{"formula": "free-standing brookite TiO2(001) slab with 6 cation layers", "case": "hkl in the 9.2 × 5.4 × 5.1 Å cell setting, O → 2 F substitution at a coverage of 2 per 50 Å² on each surface", "xc": "LDA on r2SCAN+rVV10 geometries", "remark": "not checked against measurements; these methods wrongly put other TiO2 phases below rutile", "energy relative to the bulk rutile (P42/mnm) phase and free HF and H2O at 0 K [meV per cation]": -35.9, "ΔE_bulk of the parent crystal vs. rutile (P42/mnm) [meV per cation]": -31.7}